Relaxed structures from a DFT study of KTaO3 (Pm-3m); cubic perovskite structure, in tension along [111]

They can include metastable forms, forms that only their symmetry keeps from distorting, and reference structures, such as a clean host or a free molecule. Many lattices were held, and may come from another functional.

The crystal (KTaO3), relaxed in r2SCAN with its tensile strain held at 1% and its other strains free:
{"group": "R-3m", "cell": {"a": 5.628, "c": 6.981}, "sites": [["K", "3a", 0, 0, 0], ["O", "9e", 0, 0.5, 0], ["Ta", "3b", 0, 0, 0.5]]}

The crystal (KTaO3), relaxed in r2SCAN with its tensile strain held at 2.5% and its other strains free:
{"group": "R-3m", "cell": {"a": 5.604, "c": 7.084}, "sites": [["K", "3a", 0, 0, 0], ["O", "9e", 0, 0.5, 0], ["Ta", "3b", 0, 0, 0.5]]}

The crystal (KTaO3), relaxed in r2SCAN with its tensile strain held at 5% and its other strains free:
{"group": "R-3m", "cell": {"a": 5.567, "c": 7.257}, "sites": [["K", "3a", 0, 0, 0], ["O", "9e", 0, 0.5, 0], ["Ta", "3b", 0, 0, 0.5]]}

The crystal (KTaO3), relaxed in r2SCAN with its tensile strain held at 7.5% and its other strains free:
{"group": "R-3m", "cell": {"a": 5.532, "c": 7.43}, "sites": [["K", "3a", 0, 0, 0], ["O", "9e", 0, 0.5, 0], ["Ta", "3b", 0, 0, 0.5]]}

The crystal (KTaO3), relaxed in r2SCAN with its tensile strain held at 10% and its other strains free:
{"group": "R-3m", "cell": {"a": 5.5, "c": 7.603}, "sites": [["K", "3a", 0, 0, 0], ["O", "9e", 0, 0.5, 0], ["Ta", "3b", 0, 0, 0.5]]}

The crystal (KTaO3), relaxed in r2SCAN with its tensile strain held at 12.5% and its other strains free:
{"group": "R-3m", "cell": {"a": 5.469, "c": 7.776}, "sites": [["K", "3a", 0, 0, 0], ["O", "9e", 0, 0.5, 0], ["Ta", "3b", 0, 0, 0.5]]}

The crystal (KTaO3), relaxed in r2SCAN with its tensile strain held at 15% and its other strains free:
{"group": "R-3m", "cell": {"a": 5.441, "c": 7.948}, "sites": [["K", "3a", 0, 0, 0], ["O", "9e", 0, 0.5, 0], ["Ta", "3b", 0, 0, 0.5]]}

The crystal (KTaO3), relaxed in r2SCAN with its tensile strain held at 17.5% and its other strains free:
{"group": "R-3m", "cell": {"a": 5.415, "c": 8.121}, "sites": [["K", "3a", 0, 0, 0], ["O", "9e", 0, 0.5, 0], ["Ta", "3b", 0, 0, 0.5]]}

The crystal (KTaO3), relaxed in r2SCAN with its tensile strain held at 20% and its other strains free:
{"group": "R-3m", "cell": {"a": 5.391, "c": 8.294}, "sites": [["K", "3a", 0, 0, 0], ["O", "9e", 0, 0.5, 0], ["Ta", "3b", 0, 0, 0.5]]}

The crystal (KTaO3), relaxed in r2SCAN with its tensile strain held at 22.5% and its other strains free:
{"group": "R-3m", "cell": {"a": 5.371, "c": 8.467}, "sites": [["K", "3a", 0, 0, 0], ["O", "9e", 0, 0.5, 0], ["Ta", "3b", 0, 0, 0.5]]}

The crystal (KTaO3), relaxed in r2SCAN with its tensile strain held at 25% and its other strains free:
{"group": "R-3m", "cell": {"a": 5.353, "c": 8.64}, "sites": [["K", "3a", 0, 0, 0], ["O", "9e", 0, 0.5, 0], ["Ta", "3b", 0, 0, 0.5]]}

The crystal (KTaO3), relaxed in r2SCAN with its tensile strain held at 27.5% and its other strains free:
{"group": "R-3m", "cell": {"a": 5.336, "c": 8.812}, "sites": [["K", "3a", 0, 0, 0], ["O", "9e", 0, 0.5, 0], ["Ta", "3b", 0, 0, 0.5]]}

The crystal (KTaO3), relaxed in r2SCAN with its tensile strain held at 30% and its other strains free:
{"group": "R-3m", "cell": {"a": 5.323, "c": 8.985}, "sites": [["K", "3a", 0, 0, 0], ["O", "9e", 0, 0.5, 0], ["Ta", "3b", 0, 0, 0.5]]}

The crystal (KTaO3), relaxed in r2SCAN with its tensile strain held at 32.5% and its other strains free:
{"group": "R-3m", "cell": {"a": 5.312, "c": 9.158}, "sites": [["K", "3a", 0, 0, 0], ["O", "9e", 0, 0.5, 0], ["Ta", "3b", 0, 0, 0.5]]}

The crystal (KTaO3), relaxed in r2SCAN with its tensile strain held at 35% and its other strains free:
{"group": "R-3m", "cell": {"a": 5.302, "c": 9.331}, "sites": [["K", "3a", 0, 0, 0], ["O", "9e", 0, 0.5, 0], ["Ta", "3b", 0, 0, 0.5]]}

The crystal (KTaO3), relaxed in r2SCAN with its tensile strain held at 37.5% and its other strains free:
{"group": "R-3m", "cell": {"a": 5.295, "c": 9.504}, "sites": [["K", "3a", 0, 0, 0], ["O", "9e", 0, 0.5, 0], ["Ta", "3b", 0, 0, 0.5]]}

The crystal (KTaO3), relaxed in r2SCAN with its tensile strain held at 40% and its other strains free:
{"group": "R-3m", "cell": {"a": 5.29, "c": 9.676}, "sites": [["K", "3a", 0, 0, 0], ["O", "9e", 0, 0.5, 0], ["Ta", "3b", 0, 0, 0.5]]}

The crystal (KTaO3), relaxed in r2SCAN with its tensile strain held at 42.5% and its other strains free:
{"group": "R-3m", "cell": {"a": 5.285, "c": 9.849}, "sites": [["K", "3a", 0, 0, 0], ["O", "9e", 0, 0.5, 0], ["Ta", "3b", 0, 0, 0.5]]}

The crystal (KTaO3), relaxed in r2SCAN with its tensile strain held at 45% and its other strains free:
{"group": "R-3m", "cell": {"a": 5.281, "c": 10.022}, "sites": [["K", "3a", 0, 0, 0], ["O", "9e", 0, 0.5, 0], ["Ta", "3b", 0, 0, 0.5]]}

The crystal (KTaO3), relaxed in r2SCAN with its tensile strain held at 47.5% and its other strains free:
{"group": "R-3m", "cell": {"a": 5.274, "c": 10.195}, "sites": [["K", "3a", 0, 0, 0], ["O", "9e", 0, 0.5, 0], ["Ta", "3b", 0, 0, 0.5]]}

The crystal (KTaO3), relaxed in r2SCAN with its tensile strain held at 52.5% and its other strains free:
{"group": "R-3m", "cell": {"a": 5.262, "c": 10.54}, "sites": [["K", "3a", 0, 0, 0], ["O", "9e", 0, 0.5, 0], ["Ta", "3b", 0, 0, 0.5]]}

The crystal (KTaO3), relaxed in r2SCAN with its tensile strain held at 55% and its other strains free:
{"group": "R-3m", "cell": {"a": 5.255, "c": 10.713}, "sites": [["K", "3a", 0, 0, 0], ["O", "9e", 0, 0.5, 0], ["Ta", "3b", 0, 0, 0.5]]}

The crystal (KTaO3), relaxed in r2SCAN with its tensile strain held at 57.5% and its other strains free:
{"group": "R-3m", "cell": {"a": 5.24, "c": 10.886}, "sites": [["K", "3a", 0, 0, 0], ["O", "9e", 0, 0.5, 0], ["Ta", "3b", 0, 0, 0.5]]}

The crystal (KTaO3), relaxed in r2SCAN with its tensile strain held at 50% and its other strains free:
{"group": "R-3m", "cell": {"a": 5.268, "c": 10.367}, "sites": [["K", "3a", 0, 0, 0], ["O", "9e", 0, 0.5, 0], ["Ta", "3b", 0, 0, 0.5]]}

The crystal (KTaO3), relaxed in PBEsol with its tensile strain held at 1% and its other strains free:
{"group": "R-3m", "cell": {"a": 5.622, "c": 6.974}, "sites": [["K", "3a", 0, 0, 0], ["O", "9e", 0, 0.5, 0], ["Ta", "3b", 0, 0, 0.5]]}

The crystal (KTaO3), relaxed in PBEsol with its tensile strain held at 2.5% and its other strains free:
{"group": "R-3m", "cell": {"a": 5.598, "c": 7.078}, "sites": [["K", "3a", 0, 0, 0], ["O", "9e", 0, 0.5, 0], ["Ta", "3b", 0, 0, 0.5]]}

The crystal (KTaO3), relaxed in PBEsol with its tensile strain held at 5% and its other strains free:
{"group": "R-3m", "cell": {"a": 5.56, "c": 7.25}, "sites": [["K", "3a", 0, 0, 0], ["O", "9e", 0, 0.5, 0], ["Ta", "3b", 0, 0, 0.5]]}

The crystal (KTaO3), relaxed in PBEsol with its tensile strain held at 7.5% and its other strains free:
{"group": "R-3m", "cell": {"a": 5.523, "c": 7.423}, "sites": [["K", "3a", 0, 0, 0], ["O", "9e", 0, 0.5, 0], ["Ta", "3b", 0, 0, 0.5]]}

The crystal (KTaO3), relaxed in PBEsol with its tensile strain held at 10% and its other strains free:
{"group": "R-3m", "cell": {"a": 5.489, "c": 7.595}, "sites": [["K", "3a", 0, 0, 0], ["O", "9e", 0, 0.5, 0], ["Ta", "3b", 0, 0, 0.5]]}

The crystal (KTaO3), relaxed in PBEsol with its tensile strain held at 12.5% and its other strains free:
{"group": "R-3m", "cell": {"a": 5.457, "c": 7.768}, "sites": [["K", "3a", 0, 0, 0], ["O", "9e", 0, 0.5, 0], ["Ta", "3b", 0, 0, 0.5]]}

The crystal (KTaO3), relaxed in PBEsol with its tensile strain held at 15% and its other strains free:
{"group": "R-3m", "cell": {"a": 5.428, "c": 7.941}, "sites": [["K", "3a", 0, 0, 0], ["O", "9e", 0, 0.5, 0], ["Ta", "3b", 0, 0, 0.5]]}

The crystal (KTaO3), relaxed in PBEsol with its tensile strain held at 17.5% and its other strains free:
{"group": "R-3m", "cell": {"a": 5.4, "c": 8.113}, "sites": [["K", "3a", 0, 0, 0], ["O", "9e", 0, 0.5, 0], ["Ta", "3b", 0, 0, 0.5]]}

The crystal (KTaO3), relaxed in PBEsol with its tensile strain held at 20% and its other strains free:
{"group": "R-3m", "cell": {"a": 5.376, "c": 8.286}, "sites": [["K", "3a", 0, 0, 0], ["O", "9e", 0, 0.5, 0], ["Ta", "3b", 0, 0, 0.5]]}

The crystal (KTaO3), relaxed in PBEsol with its tensile strain held at 22.5% and its other strains free:
{"group": "R-3m", "cell": {"a": 5.353, "c": 8.459}, "sites": [["K", "3a", 0, 0, 0], ["O", "9e", 0, 0.5, 0], ["Ta", "3b", 0, 0, 0.5]]}

The crystal (KTaO3), relaxed in PBEsol with its tensile strain held at 25% and its other strains free:
{"group": "R-3m", "cell": {"a": 5.334, "c": 8.631}, "sites": [["K", "3a", 0, 0, 0], ["O", "9e", 0, 0.5, 0], ["Ta", "3b", 0, 0, 0.5]]}

The crystal (KTaO3), relaxed in PBEsol with its tensile strain held at 27.5% and its other strains free:
{"group": "R-3m", "cell": {"a": 5.317, "c": 8.804}, "sites": [["K", "3a", 0, 0, 0], ["O", "9e", 0, 0.5, 0], ["Ta", "3b", 0, 0, 0.5]]}

The crystal (KTaO3), relaxed in PBEsol with its tensile strain held at 30% and its other strains free:
{"group": "R-3m", "cell": {"a": 5.302, "c": 8.976}, "sites": [["K", "3a", 0, 0, 0], ["O", "9e", 0, 0.5, 0], ["Ta", "3b", 0, 0, 0.5]]}

The crystal (KTaO3), relaxed in PBEsol with its tensile strain held at 32.5% and its other strains free:
{"group": "R-3m", "cell": {"a": 5.289, "c": 9.149}, "sites": [["K", "3a", 0, 0, 0], ["O", "9e", 0, 0.5, 0], ["Ta", "3b", 0, 0, 0.5]]}

The crystal (KTaO3), relaxed in PBEsol with its tensile strain held at 35% and its other strains free:
{"group": "R-3m", "cell": {"a": 5.279, "c": 9.322}, "sites": [["K", "3a", 0, 0, 0], ["O", "9e", 0, 0.5, 0], ["Ta", "3b", 0, 0, 0.5]]}

The crystal (KTaO3), relaxed in PBEsol with its tensile strain held at 37.5% and its other strains free:
{"group": "R-3m", "cell": {"a": 5.27, "c": 9.494}, "sites": [["K", "3a", 0, 0, 0], ["O", "9e", 0, 0.5, 0], ["Ta", "3b", 0, 0, 0.5]]}

The crystal (KTaO3), relaxed in PBEsol with its tensile strain held at 40% and its other strains free:
{"group": "R-3m", "cell": {"a": 5.261, "c": 9.667}, "sites": [["K", "3a", 0, 0, 0], ["O", "9e", 0, 0.5, 0], ["Ta", "3b", 0, 0, 0.5]]}

The crystal (KTaO3), relaxed in PBEsol with its tensile strain held at 42.5% and its other strains free:
{"group": "R-3m", "cell": {"a": 5.251, "c": 9.84}, "sites": [["K", "3a", 0, 0, 0], ["O", "9e", 0, 0.5, 0], ["Ta", "3b", 0, 0, 0.5]]}

The crystal (KTaO3), relaxed in PBEsol with its tensile strain held at 45% and its other strains free:
{"group": "R-3m", "cell": {"a": 5.241, "c": 10.012}, "sites": [["K", "3a", 0, 0, 0], ["O", "9e", 0, 0.5, 0], ["Ta", "3b", 0, 0, 0.5]]}

The crystal (KTaO3), relaxed in PBEsol with its tensile strain held at 50% and its other strains free:
{"group": "R-3m", "cell": {"a": 5.223, "c": 10.357}, "sites": [["K", "3a", 0, 0, 0], ["O", "9e", 0, 0.5, 0], ["Ta", "3b", 0, 0, 0.5]]}

The crystal (KTaO3), relaxed in PBEsol with its tensile strain held at 52.5% and its other strains free:
{"group": "R-3m", "cell": {"a": 5.205, "c": 10.53}, "sites": [["K", "3a", 0, 0, 0], ["O", "9e", 0, 0.5, 0], ["Ta", "3b", 0, 0, 0.5]]}

The crystal (KTaO3), relaxed in PBEsol with its tensile strain held at 55% and its other strains free:
{"group": "R-3m", "cell": {"a": 5.198, "c": 10.703}, "sites": [["K", "3a", 0, 0, 0], ["O", "9e", 0, 0.5, 0], ["Ta", "3b", 0, 0, 0.5]]}

The crystal (KTaO3), relaxed in PBEsol with its tensile strain held at 57.5% and its other strains free:
{"group": "R-3m", "cell": {"a": 5.19, "c": 10.875}, "sites": [["K", "3a", 0, 0, 0], ["O", "9e", 0, 0.5, 0], ["Ta", "3b", 0, 0, 0.5]]}

The crystal (KTaO3), relaxed in PBEsol with its tensile strain held at 60% and its other strains free:
{"group": "R-3m", "cell": {"a": 5.174, "c": 11.048}, "sites": [["K", "3a", 0, 0, 0], ["O", "9e", 0, 0.5, 0], ["Ta", "3b", 0, 0, 0.5]]}

The crystal (KTaO3), relaxed in PBEsol with its tensile strain held at 47.5% and its other strains free:
{"group": "R-3m", "cell": {"a": 5.232, "c": 10.185}, "sites": [["K", "3a", 0, 0, 0], ["O", "9e", 0, 0.5, 0], ["Ta", "3b", 0, 0, 0.5]]}

The crystal (KTaO3), relaxed in RPBE with its tensile strain held at 1% and its other strains free:
{"group": "R-3m", "cell": {"a": 5.72, "c": 7.094}, "sites": [["K", "3a", 0, 0, 0], ["O", "9e", 0, 0.5, 0], ["Ta", "3b", 0, 0, 0.5]]}

The crystal (KTaO3), relaxed in RPBE with its tensile strain held at 2.5% and its other strains free:
{"group": "R-3m", "cell": {"a": 5.698, "c": 7.2}, "sites": [["K", "3a", 0, 0, 0], ["O", "9e", 0, 0.5, 0], ["Ta", "3b", 0, 0, 0.5]]}

The crystal (KTaO3), relaxed in RPBE with its tensile strain held at 5% and its other strains free:
{"group": "R-3m", "cell": {"a": 5.663, "c": 7.375}, "sites": [["K", "3a", 0, 0, 0], ["O", "9e", 0, 0.5, 0], ["Ta", "3b", 0, 0, 0.5]]}

The crystal (KTaO3), relaxed in RPBE with its tensile strain held at 7.5% and its other strains free:
{"group": "R-3m", "cell": {"a": 5.63, "c": 7.551}, "sites": [["K", "3a", 0, 0, 0], ["O", "9e", 0, 0.5, 0], ["Ta", "3b", 0, 0, 0.5]]}

The crystal (KTaO3), relaxed in RPBE with its tensile strain held at 10% and its other strains free:
{"group": "R-3m", "cell": {"a": 5.599, "c": 7.727}, "sites": [["K", "3a", 0, 0, 0], ["O", "9e", 0, 0.5, 0], ["Ta", "3b", 0, 0, 0.5]]}

The crystal (KTaO3), relaxed in RPBE with its tensile strain held at 12.5% and its other strains free:
{"group": "R-3m", "cell": {"a": 5.571, "c": 7.902}, "sites": [["K", "3a", 0, 0, 0], ["O", "9e", 0, 0.5, 0], ["Ta", "3b", 0, 0, 0.5]]}

The crystal (KTaO3), relaxed in RPBE with its tensile strain held at 15% and its other strains free:
{"group": "R-3m", "cell": {"a": 5.545, "c": 8.078}, "sites": [["K", "3a", 0, 0, 0], ["O", "9e", 0, 0.5, 0], ["Ta", "3b", 0, 0, 0.5]]}

The crystal (KTaO3), relaxed in RPBE with its tensile strain held at 17.5% and its other strains free:
{"group": "R-3m", "cell": {"a": 5.522, "c": 8.253}, "sites": [["K", "3a", 0, 0, 0], ["O", "9e", 0, 0.5, 0], ["Ta", "3b", 0, 0, 0.5]]}

The crystal (KTaO3), relaxed in RPBE with its tensile strain held at 20% and its other strains free:
{"group": "R-3m", "cell": {"a": 5.501, "c": 8.429}, "sites": [["K", "3a", 0, 0, 0], ["O", "9e", 0, 0.5, 0], ["Ta", "3b", 0, 0, 0.5]]}

The crystal (KTaO3), relaxed in RPBE with its tensile strain held at 22.5% and its other strains free:
{"group": "R-3m", "cell": {"a": 5.483, "c": 8.605}, "sites": [["K", "3a", 0, 0, 0], ["O", "9e", 0, 0.5, 0], ["Ta", "3b", 0, 0, 0.5]]}

The crystal (KTaO3), relaxed in RPBE with its tensile strain held at 25% and its other strains free:
{"group": "R-3m", "cell": {"a": 5.467, "c": 8.78}, "sites": [["K", "3a", 0, 0, 0], ["O", "9e", 0, 0.5, 0], ["Ta", "3b", 0, 0, 0.5]]}

The crystal (KTaO3), relaxed in RPBE with its tensile strain held at 27.5% and its other strains free:
{"group": "R-3m", "cell": {"a": 5.454, "c": 8.956}, "sites": [["K", "3a", 0, 0, 0], ["O", "9e", 0, 0.5, 0], ["Ta", "3b", 0, 0, 0.5]]}

The crystal (KTaO3), relaxed in RPBE with its tensile strain held at 30% and its other strains free:
{"group": "R-3m", "cell": {"a": 5.443, "c": 9.131}, "sites": [["K", "3a", 0, 0, 0], ["O", "9e", 0, 0.5, 0], ["Ta", "3b", 0, 0, 0.5]]}

The crystal (KTaO3), relaxed in RPBE with its tensile strain held at 32.5% and its other strains free:
{"group": "R-3m", "cell": {"a": 5.435, "c": 9.307}, "sites": [["K", "3a", 0, 0, 0], ["O", "9e", 0, 0.5, 0], ["Ta", "3b", 0, 0, 0.5]]}

The crystal (KTaO3), relaxed in RPBE with its tensile strain held at 35% and its other strains free:
{"group": "R-3m", "cell": {"a": 5.428, "c": 9.483}, "sites": [["K", "3a", 0, 0, 0], ["O", "9e", 0, 0.5, 0], ["Ta", "3b", 0, 0, 0.5]]}

The crystal (KTaO3), relaxed in RPBE with its tensile strain held at 37.5% and its other strains free:
{"group": "R-3m", "cell": {"a": 5.424, "c": 9.658}, "sites": [["K", "3a", 0, 0, 0], ["O", "9e", 0, 0.5, 0], ["Ta", "3b", 0, 0, 0.5]]}

The crystal (KTaO3), relaxed in RPBE with its tensile strain held at 40% and its other strains free:
{"group": "R-3m", "cell": {"a": 5.421, "c": 9.834}, "sites": [["K", "3a", 0, 0, 0], ["O", "9e", 0, 0.5, 0], ["Ta", "3b", 0, 0, 0.5]]}

The crystal (KTaO3), relaxed in RPBE with its tensile strain held at 42.5% and its other strains free:
{"group": "R-3m", "cell": {"a": 5.419, "c": 10.009}, "sites": [["K", "3a", 0, 0, 0], ["O", "9e", 0, 0.5, 0], ["Ta", "3b", 0, 0, 0.5]]}

The crystal (KTaO3), relaxed in RPBE with its tensile strain held at 45% and its other strains free:
{"group": "R-3m", "cell": {"a": 5.415, "c": 10.185}, "sites": [["K", "3a", 0, 0, 0], ["O", "9e", 0, 0.5, 0], ["Ta", "3b", 0, 0, 0.5]]}

The crystal (KTaO3), relaxed in RPBE with its tensile strain held at 50% and its other strains free:
{"group": "R-3m", "cell": {"a": 5.407, "c": 10.536}, "sites": [["K", "3a", 0, 0, 0], ["O", "9e", 0, 0.5, 0], ["Ta", "3b", 0, 0, 0.5]]}

The crystal (KTaO3), relaxed in RPBE with its tensile strain held at 52.5% and its other strains free:
{"group": "R-3m", "cell": {"a": 5.406, "c": 10.712}, "sites": [["K", "3a", 0, 0, 0], ["O", "9e", 0, 0.5, 0], ["Ta", "3b", 0, 0, 0.5]]}

The crystal (KTaO3), relaxed in RPBE with its tensile strain held at 55% and its other strains free:
{"group": "R-3m", "cell": {"a": 5.4, "c": 10.887}, "sites": [["K", "3a", 0, 0, 0], ["O", "9e", 0, 0.5, 0], ["Ta", "3b", 0, 0, 0.5]]}

The crystal (KTaO3), relaxed in RPBE with its tensile strain held at 47.5% and its other strains free:
{"group": "R-3m", "cell": {"a": 5.41, "c": 10.361}, "sites": [["K", "3a", 0, 0, 0], ["O", "9e", 0, 0.5, 0], ["Ta", "3b", 0, 0, 0.5]]}
